{"compound": "TiTaNbRh", "space_group": "F-43m", "system": "(110) surface, 8.9 Å film", "method": "HSEsol", "remark": "doubtful: it includes the strain energy of another functional's geometry", "surface energy [J/m2]": 2.60}
{"compound": "Pd4Fe", "space_group": "I4/m, no. 87", "system": "(110)-oriented surface, 8.6 Å thick layer", "method": "PBEsol", "surface energy [J/m2]": 2.07}